Relaxed structures from a DFT study of Ag at the (11-24)[1-100] symmetric tilt grain boundary in hcp Ru

They can include metastable forms and reference structures, such as a clean host or a free molecule. Learned potentials proposed many of the starting structures, and made any amorphous part.

A slab (Ru120, net moment 2.4 μB), relaxed in r2SCAN with the first 20 atoms held:
120
Lattice="4.6836 -6.8859 0 4.6836 6.8859 0 0 0 37.31" pbc="T T F"
Ru 4.282 -0.715 16.455
Ru 2.748 2.728 16.455
Ru 7.431 2.728 16.455
Ru 4.282 6.171 16.455
Ru 5.079 -5.176 17.073
Ru 1.951 -1.733 17.073
Ru 6.635 -1.733 17.073
Ru 5.079 1.71 17.073
Ru 4.288 -2.728 18.237
Ru 2.741 0.715 18.237
Ru 7.425 0.715 18.237
Ru 4.289 4.158 18.237
Ru 5.077 -5.18 19.399
Ru 1.953 -1.737 19.399
Ru 6.638 -1.737 19.399
Ru 5.076 1.706 19.399
Ru 4.279 -0.718 20.015
Ru 2.751 2.725 20.015
Ru 7.434 2.725 20.015
Ru 4.279 6.168 20.015
Ru 6.616 -0.652 5.694
Ru 4.35 -1.7 6.479
Ru 2.726 1.733 6.489
Ru 7.396 1.719 6.478
Ru 4.263 5.17 6.479
Ru 1.959 -2.769 7.239
Ru 6.639 -2.716 7.202
Ru 5.056 0.687 7.208
Ru 5.062 -6.2 7.262
Ru 4.326 -3.803 7.988
Ru 2.712 -0.378 7.969
Ru 7.434 -0.375 8.045
Ru 4.318 3.074 7.981
Ru 5.084 -1.447 8.862
Ru 1.946 1.997 8.866
Ru 6.623 2.015 8.861
Ru 5.084 5.452 8.86
Ru 4.307 -5.94 9.707
Ru 2.74 -2.513 9.687
Ru 7.414 -2.509 9.71
Ru 4.289 0.934 9.702
Ru 5.078 -3.566 10.541
Ru 1.955 -0.134 10.533
Ru 6.637 -0.137 10.547
Ru 5.069 3.311 10.534
Ru 4.292 -1.188 11.364
Ru 2.735 2.25 11.364
Ru 7.417 2.252 11.365
Ru 4.297 5.695 11.364
Ru 5.088 -5.692 12.217
Ru 1.945 -2.244 12.213
Ru 6.628 -2.248 12.22
Ru 5.084 1.204 12.222
Ru 4.303 -3.308 13.05
Ru 2.726 0.13 13.05
Ru 7.413 0.133 13.055
Ru 4.302 3.576 13.05
Ru 5.075 -0.921 13.899
Ru 1.956 2.52 13.899
Ru 6.638 2.517 13.895
Ru 5.076 5.961 13.894
Ru 4.261 -5.428 14.677
Ru 2.769 -1.989 14.674
Ru 7.454 -1.986 14.678
Ru 4.256 1.456 14.679
Ru 5.048 -3.056 15.612
Ru 1.982 0.389 15.614
Ru 6.667 0.386 15.611
Ru 5.048 3.83 15.611
Ru 5.047 -3.056 20.857
Ru 1.984 0.386 20.858
Ru 6.667 0.388 20.855
Ru 5.046 3.831 20.856
Ru 4.258 -5.437 21.796
Ru 2.772 -1.99 21.793
Ru 7.454 -1.992 21.796
Ru 4.261 1.45 21.798
Ru 5.075 -0.931 22.578
Ru 1.956 2.513 22.578
Ru 6.639 2.515 22.576
Ru 5.075 5.956 22.573
Ru 4.303 -3.316 23.421
Ru 2.728 0.13 23.426
Ru 7.408 0.127 23.427
Ru 4.303 3.569 23.424
Ru 5.083 -5.682 24.245
Ru 1.947 -2.244 24.245
Ru 6.628 -2.237 24.247
Ru 5.085 1.195 24.252
Ru 4.298 -1.2 25.114
Ru 2.733 2.25 25.112
Ru 7.421 2.248 25.107
Ru 4.292 5.69 25.105
Ru 5.077 -3.588 25.937
Ru 1.953 -0.127 25.932
Ru 5.08 3.304 25.926
Ru 6.638 -0.132 25.95
Ru 4.291 -5.963 26.77
Ru 2.723 -2.502 26.768
Ru 7.417 -2.506 26.777
Ru 4.304 0.926 26.768
Ru 5.085 -1.443 27.614
Ru 1.951 2.021 27.621
Ru 6.633 1.992 27.606
Ru 5.086 5.437 27.588
Ru 4.276 -3.847 28.431
Ru 2.741 -0.371 28.442
Ru 4.289 3.049 28.432
Ru 7.39 -0.37 28.515
Ru 5.048 -6.193 29.302
Ru 1.96 -2.73 29.321
Ru 6.661 -2.748 29.299
Ru 5.085 0.689 29.274
Ru 4.271 -1.761 30.031
Ru 7.381 1.796 30.035
Ru 4.35 5.172 29.98
Ru 2.739 1.762 30.083
Ru 5.101 -4.111 30.782
Ru 1.962 -0.635 30.807
Ru 5.075 2.751 30.788

A slab (Ru120, net moment 4.2 μB), relaxed in r2SCAN with the first 20 atoms held:
120
Lattice="4.6836 -6.8859 0 4.6836 6.8859 0 0 0 37.31" pbc="T T F"
Ru 4.282 -0.715 16.455
Ru 2.748 2.728 16.455
Ru 7.431 2.728 16.455
Ru 4.282 6.171 16.455
Ru 5.079 -5.176 17.073
Ru 1.951 -1.733 17.073
Ru 6.635 -1.733 17.073
Ru 5.079 1.71 17.073
Ru 4.288 -2.728 18.237
Ru 2.741 0.715 18.237
Ru 7.425 0.715 18.237
Ru 4.289 4.158 18.237
Ru 5.077 -5.18 19.399
Ru 1.953 -1.737 19.399
Ru 6.638 -1.737 19.399
Ru 5.076 1.706 19.399
Ru 4.279 -0.718 20.015
Ru 2.751 2.725 20.015
Ru 7.434 2.725 20.015
Ru 4.279 6.168 20.015
Ru 4.287 -1.723 6.493
Ru 2.744 1.72 6.493
Ru 7.427 1.72 6.493
Ru 4.287 5.163 6.493
Ru 5.06 -6.206 7.266
Ru 1.97 -2.763 7.266
Ru 6.654 -2.763 7.266
Ru 5.06 0.68 7.266
Ru 4.314 -3.807 7.983
Ru 2.715 -0.365 7.982
Ru 7.399 -0.365 7.982
Ru 4.314 3.078 7.983
Ru 5.087 -1.439 8.863
Ru 1.944 2.005 8.863
Ru 6.628 2.004 8.863
Ru 5.087 5.447 8.863
Ru 4.294 -5.951 9.701
Ru 2.736 -2.508 9.701
Ru 7.42 -2.508 9.701
Ru 4.294 0.935 9.701
Ru 5.073 -3.574 10.541
Ru 1.957 -0.13 10.541
Ru 6.641 -0.13 10.541
Ru 5.073 3.312 10.542
Ru 4.295 -1.192 11.364
Ru 2.735 2.251 11.364
Ru 7.418 2.251 11.364
Ru 4.295 5.694 11.364
Ru 5.087 -5.692 12.215
Ru 1.944 -2.248 12.215
Ru 6.628 -2.248 12.215
Ru 5.087 1.194 12.215
Ru 4.302 -3.312 13.053
Ru 2.728 0.131 13.053
Ru 7.412 0.131 13.053
Ru 4.302 3.574 13.053
Ru 5.075 -0.923 13.898
Ru 1.955 2.52 13.898
Ru 6.639 2.52 13.898
Ru 5.075 5.963 13.898
Ru 4.259 -5.429 14.676
Ru 2.771 -1.987 14.677
Ru 7.455 -1.987 14.677
Ru 4.259 1.457 14.677
Ru 5.048 -3.056 15.612
Ru 1.982 0.387 15.612
Ru 6.666 0.386 15.612
Ru 5.048 3.83 15.612
Ru 5.046 -3.054 20.855
Ru 1.984 0.389 20.855
Ru 6.668 0.389 20.854
Ru 5.046 3.832 20.855
Ru 4.259 -5.437 21.796
Ru 2.771 -1.994 21.796
Ru 7.455 -1.994 21.796
Ru 4.259 1.449 21.796
Ru 5.075 -0.932 22.576
Ru 1.956 2.512 22.577
Ru 6.64 2.512 22.577
Ru 5.075 5.954 22.576
Ru 4.304 -3.317 23.426
Ru 2.726 0.126 23.426
Ru 7.41 0.126 23.426
Ru 4.304 3.569 23.426
Ru 5.084 -5.683 24.243
Ru 1.947 -2.24 24.243
Ru 6.63 -2.24 24.243
Ru 5.084 1.203 24.243
Ru 4.295 -1.199 25.11
Ru 2.737 2.244 25.11
Ru 7.42 2.244 25.11
Ru 4.295 5.687 25.11
Ru 5.078 -3.579 25.937
Ru 1.953 -0.135 25.938
Ru 6.636 -0.135 25.938
Ru 5.078 3.307 25.937
Ru 4.301 -5.956 26.769
Ru 2.73 -2.512 26.769
Ru 7.413 -2.512 26.77
Ru 4.301 0.93 26.769
Ru 5.08 -1.443 27.603
Ru 1.95 2.001 27.602
Ru 6.634 2.001 27.602
Ru 5.08 5.443 27.603
Ru 4.288 -3.834 28.452
Ru 2.743 -0.389 28.452
Ru 7.427 -0.389 28.453
Ru 4.288 3.052 28.452
Ru 5.059 -6.193 29.314
Ru 1.971 -2.748 29.318
Ru 6.655 -2.748 29.319
Ru 5.059 0.693 29.314
Ru 2.718 1.744 30.048
Ru 7.401 1.745 30.048
Ru 4.313 5.186 30.049
Ru 4.312 -1.699 30.05
Ru 5.085 -4.106 30.816
Ru 1.951 -0.665 30.817
Ru 6.631 -0.665 30.817
Ru 5.085 2.779 30.817

A slab (AgRu119, net moment 3.4 μB), relaxed in r2SCAN with the first 20 atoms held:
120
Lattice="4.6836 -6.8859 0 4.6836 6.8859 0 0 0 37.31" pbc="T T F"
Ru 4.282 -0.715 16.455
Ru 2.748 2.728 16.455
Ru 7.431 2.728 16.455
Ru 4.282 6.171 16.455
Ru 5.079 -5.176 17.073
Ru 1.951 -1.733 17.073
Ru 6.635 -1.733 17.073
Ru 5.079 1.71 17.073
Ru 4.288 -2.728 18.237
Ru 2.741 0.715 18.237
Ru 7.425 0.715 18.237
Ru 4.289 4.158 18.237
Ru 5.077 -5.18 19.399
Ru 1.953 -1.737 19.399
Ru 6.638 -1.737 19.399
Ru 5.076 1.706 19.399
Ru 4.279 -0.718 20.015
Ru 2.751 2.725 20.015
Ru 7.434 2.725 20.015
Ru 4.279 6.168 20.015
Ru 4.287 -1.722 6.493
Ru 2.743 1.72 6.493
Ru 7.427 1.72 6.493
Ru 4.287 5.164 6.493
Ru 5.059 -6.206 7.266
Ru 1.97 -2.763 7.265
Ru 6.654 -2.763 7.266
Ru 5.059 0.68 7.266
Ru 4.314 -3.807 7.983
Ru 2.715 -0.365 7.982
Ru 7.399 -0.365 7.982
Ru 4.314 3.079 7.983
Ru 5.087 -1.439 8.863
Ru 1.944 2.005 8.863
Ru 6.628 2.005 8.863
Ru 5.087 5.447 8.863
Ru 4.294 -5.95 9.701
Ru 2.736 -2.507 9.701
Ru 7.42 -2.508 9.701
Ru 4.294 0.935 9.701
Ru 5.073 -3.574 10.542
Ru 1.957 -0.13 10.541
Ru 6.641 -0.13 10.541
Ru 5.073 3.312 10.541
Ru 4.295 -1.191 11.364
Ru 2.734 2.251 11.364
Ru 7.418 2.251 11.364
Ru 4.295 5.694 11.364
Ru 5.086 -5.691 12.215
Ru 1.944 -2.248 12.215
Ru 6.628 -2.248 12.215
Ru 5.086 1.194 12.215
Ru 4.301 -3.311 13.053
Ru 2.728 0.132 13.053
Ru 7.412 0.132 13.053
Ru 4.301 3.574 13.053
Ru 5.075 -0.923 13.898
Ru 1.955 2.52 13.898
Ru 6.639 2.52 13.898
Ru 5.075 5.963 13.898
Ru 4.259 -5.429 14.676
Ru 2.771 -1.986 14.677
Ru 7.455 -1.987 14.677
Ru 4.259 1.457 14.677
Ru 5.048 -3.056 15.612
Ru 1.982 0.387 15.612
Ru 6.666 0.386 15.612
Ru 5.048 3.83 15.612
Ru 5.047 -3.056 20.857
Ru 1.984 0.385 20.858
Ru 6.667 0.388 20.855
Ru 5.046 3.831 20.856
Ru 4.258 -5.437 21.796
Ru 2.773 -1.99 21.793
Ru 7.455 -1.993 21.796
Ru 4.261 1.45 21.797
Ru 5.075 -0.931 22.578
Ru 1.956 2.512 22.578
Ru 6.639 2.516 22.574
Ru 5.076 5.956 22.573
Ru 4.303 -3.316 23.422
Ru 2.728 0.129 23.426
Ru 7.408 0.129 23.427
Ru 4.304 3.571 23.422
Ru 5.084 -5.682 24.244
Ru 1.947 -2.244 24.245
Ru 6.629 -2.237 24.244
Ru 5.087 1.196 24.25
Ru 4.299 -1.198 25.115
Ru 2.735 2.25 25.112
Ru 7.42 2.246 25.109
Ru 4.293 5.688 25.104
Ru 5.077 -3.587 25.938
Ru 1.954 -0.131 25.931
Ru 6.637 -0.135 25.948
Ru 5.079 3.302 25.932
Ru 4.295 -5.964 26.772
Ru 2.727 -2.508 26.767
Ru 7.414 -2.506 26.777
Ru 4.3 0.927 26.764
Ru 5.084 -1.441 27.614
Ru 1.952 2.02 27.62
Ru 6.633 1.994 27.61
Ru 5.085 5.441 27.587
Ru 4.287 -3.841 28.432
Ru 2.738 -0.368 28.447
Ru 4.287 3.053 28.445
Ru 7.411 -0.359 28.481
Ru 5.058 -6.191 29.307
Ru 6.666 -2.768 29.304
Ru 1.958 -2.73 29.314
Ru 5.062 0.7 29.28
Ru 4.254 -1.766 30.041
Ru 7.396 1.815 30.048
Ru 4.363 5.168 29.999
Ru 2.731 1.746 30.072
Ru 5.087 -4.099 30.793
Ru 1.962 -0.648 30.819
Ru 5.096 2.762 30.807
Ag 6.612 -0.681 31.166

A slab (AgRu119, net moment 1.9 μB), relaxed in r2SCAN with the first 20 atoms held:
120
Lattice="4.6836 -6.8859 0 4.6836 6.8859 0 0 0 37.31" pbc="T T F"
Ru 4.282 -0.715 16.455
Ru 2.748 2.728 16.455
Ru 7.431 2.728 16.455
Ru 4.282 6.171 16.455
Ru 5.079 -5.176 17.073
Ru 1.951 -1.733 17.073
Ru 6.635 -1.733 17.073
Ru 5.079 1.71 17.073
Ru 4.288 -2.728 18.237
Ru 2.741 0.715 18.237
Ru 7.425 0.715 18.237
Ru 4.289 4.158 18.237
Ru 5.077 -5.18 19.399
Ru 1.953 -1.737 19.399
Ru 6.638 -1.737 19.399
Ru 5.076 1.706 19.399
Ru 4.279 -0.718 20.015
Ru 2.751 2.725 20.015
Ru 7.434 2.725 20.015
Ru 4.279 6.168 20.015
Ag 6.603 -0.714 5.356
Ru 4.254 -1.737 6.498
Ru 2.747 1.714 6.479
Ru 7.421 1.76 6.482
Ru 4.324 5.158 6.479
Ru 1.961 -2.75 7.247
Ru 5.053 0.697 7.25
Ru 5.061 -6.208 7.265
Ru 6.658 -2.777 7.253
Ru 4.332 -3.803 7.986
Ru 2.712 -0.363 7.98
Ru 7.426 -0.346 8.018
Ru 4.304 3.078 7.996
Ru 5.086 -1.442 8.854
Ru 1.947 2.012 8.852
Ru 6.624 2.002 8.857
Ru 5.09 5.451 8.868
Ru 4.299 -5.95 9.704
Ru 2.74 -2.512 9.696
Ru 7.415 -2.5 9.705
Ru 4.288 0.932 9.708
Ru 5.073 -3.572 10.541
Ru 1.957 -0.134 10.54
Ru 6.638 -0.132 10.541
Ru 5.074 3.307 10.538
Ru 4.297 -1.191 11.361
Ru 2.735 2.252 11.363
Ru 7.417 2.252 11.364
Ru 4.296 5.693 11.368
Ru 5.088 -5.691 12.215
Ru 1.944 -2.247 12.213
Ru 6.627 -2.248 12.216
Ru 5.087 1.195 12.213
Ru 4.302 -3.31 13.053
Ru 2.729 0.133 13.053
Ru 7.412 0.134 13.053
Ru 4.302 3.577 13.055
Ru 5.075 -0.922 13.898
Ru 1.955 2.52 13.896
Ru 6.638 2.523 13.898
Ru 5.075 5.964 13.897
Ru 4.259 -5.427 14.677
Ru 2.772 -1.986 14.678
Ru 7.454 -1.986 14.677
Ru 4.26 1.457 14.677
Ru 5.048 -3.057 15.611
Ru 1.982 0.386 15.611
Ru 6.665 0.386 15.611
Ru 5.048 3.829 15.611
Ru 5.047 -3.056 20.857
Ru 1.984 0.385 20.859
Ru 6.667 0.388 20.855
Ru 5.046 3.831 20.856
Ru 4.258 -5.437 21.797
Ru 2.772 -1.99 21.793
Ru 7.455 -1.992 21.796
Ru 4.262 1.451 21.798
Ru 5.075 -0.931 22.578
Ru 1.956 2.513 22.578
Ru 6.639 2.514 22.576
Ru 5.075 5.956 22.573
Ru 4.303 -3.316 23.422
Ru 2.728 0.13 23.426
Ru 7.408 0.127 23.427
Ru 4.303 3.569 23.424
Ru 5.083 -5.682 24.245
Ru 1.946 -2.244 24.245
Ru 6.628 -2.237 24.247
Ru 5.085 1.195 24.252
Ru 4.298 -1.2 25.114
Ru 2.733 2.25 25.113
Ru 7.421 2.248 25.107
Ru 4.293 5.69 25.105
Ru 5.076 -3.587 25.937
Ru 1.953 -0.127 25.931
Ru 6.638 -0.132 25.95
Ru 5.08 3.304 25.926
Ru 4.291 -5.963 26.77
Ru 2.723 -2.503 26.768
Ru 7.417 -2.507 26.776
Ru 4.304 0.926 26.769
Ru 5.085 -1.443 27.614
Ru 1.951 2.021 27.621
Ru 6.632 1.992 27.606
Ru 5.086 5.437 27.589
Ru 4.277 -3.847 28.432
Ru 2.74 -0.37 28.444
Ru 4.289 3.049 28.435
Ru 7.391 -0.369 28.515
Ru 5.048 -6.193 29.297
Ru 1.961 -2.73 29.317
Ru 6.661 -2.748 29.297
Ru 5.085 0.687 29.273
Ru 4.271 -1.759 30.034
Ru 7.382 1.793 30.034
Ru 4.351 5.174 29.981
Ru 2.738 1.76 30.082
Ru 5.1 -4.107 30.784
Ru 1.963 -0.636 30.809
Ru 5.075 2.754 30.79
